* orthorhombic Al1 Co3 Ti2 (100) (Cmmm, No. 65), 6.2 Å film: DFT (PBEsol) E_vac − E_F 4.6 eV
* cubic strontium aluminum niobate (Sr₂AlNbO₆) (Fm-3m, No. 225), Mn_Nb, 1 in 4: r2SCAN meta-GGA (remark: doubtful: the moment doesn't fit the electron count, so bands are partly filled on this k-mesh) total magnetic moment per cell 3.333 μ_B, maximum site-projected spin moment 2.764 μ_B
* SrMgPdZn (R3m), K substituting for Sr, 1 in 13: r²SCAN+SOC (remark: doubtful: it includes the strain energy of another functional's geometry) substitutional energy 1.2 eV
* trigonal Cd7 Mg1 S1 Se7 (P3m1, No. 156), Zn_Cd (site 6 of 7), 1 in 21: optPBE-vdW calculated largest E_g near the Fermi energy 0.724 eV, calculated energy gap between occupied and unoccupied states 0.724 eV
* rhombohedral Mo2 Nb2 V3 (0001) (R-3m, No. 166), 12.5 Å film: r2SCAN meta-GGA average nearest-neighbor distance 2.550 Å, separation of the film's two opposite outermost atomic planes 10.89 Å, min. internuclear distance 2.335 Å
* tetragonal Au3 Ga1 La2 Zn4 (P-4m2, No. 115), In_Zn (site 1 of 3), 1 in 16: DFT (PBEsol) density of states N(E) averaged over approximately E_F ± 0.4 eV 0.611 states/eV per atom
* trigonal Mo3 Se4 Te4 V1 (P3m1, No. 156), S_Te (site 4 of 4), 25% S: rSCAN total magnetic moment per cell 0.984 μ_B, maximum site-projected spin moment 1.028 μ_B
* orthorhombic Ge6 Ti2 V1 (001) (C222, No. 21), 6.7 Å film: HSE06 hybrid DFT calculated E_g 0.0 eV